Simulation summary

formula  symmetry  system  method  remark  result
BiLiO6Si2  C2/c  -  HSE06  -  calculated least direct gap 5.10 eV
Bi3La12O28Pa  C2/m  -  r²SCANh  -  formation energy -3.17 eV/atom
CdIn2Se4  I-42m  -  r²SCAN+rVV10  -  volume 28.4 Å³/atom
Ag2Al2S3Te  C2  -  r2SCAN  -  calculated least direct gap 2.10 eV
Ti2CN  R-3m  -  PBEsol  -  formation energy -1.45 eV/atom
KMnO6WY  P21  -  r2SCAN  -  net magnetic moment 0.00 μB/atom
GeInNaSe4  I-4  -  r²SCAN+rVV10  -  hole mass in the lightest direction 1.46 mₑ; hole mass in the heaviest direction 1.73 mₑ; distance from the holes' edge to the other spin's 0.00 eV; holes' distance to the next band at their edge 0.21 eV
CNbV2  Cmcm  -  r2SCAN  -  elongation of the equilibrium shape 1.01; flatness of the equilibrium shape 1.106; share of the equilibrium shape on its main form of face 18 %; mean surface energy of the equilibrium shape 3.03 J/m²; formation energy of a 5 nm particle -0.144 eV per atom; sphericity of the equilibrium shape 0.97
BiS6Sb3  P21/m  gap: HSE06, wavelength: 589, thickness: 500  r²SCAN with spin-orbit coupling, by independent particles and with the shift to HSE06's gap, where absorption reaches 1 per μm  by direct transitions alone, 0.26 eV above the indirect gap  photon energy at which absorption reaches 1 per μm with spin-orbit coupling 1.53 eV
Mo3N2(01-12) surface  R-3m  -  PBEsol  -  work function 4.45 eV
CaPdSi  P21/c  neutral vacancy on the Ca sublattice (V_Ca), calcium-rich environment  r2SCAN  -  formation energy 2.70 eV
O12Si5Tl4  C2/c  -  PBE0  -  calculated band gap 4.84 eV
BInTi3  Pm-3m  non-spin-polarized  r2SCAN  -  volume 16.1 Å³/atom
Cu18O36RhSc17  P-3m1  -  r²SCANh  -  net magnetic moment 0.00 μB/atom
TiGeTe4  Cmc21  -  r²SCAN+rVV10  -  bulk modulus 29 GPa
BGa7N8O16Zn16  Pm  -  B3LYP  -  net magnetic moment 0.00 μB/atom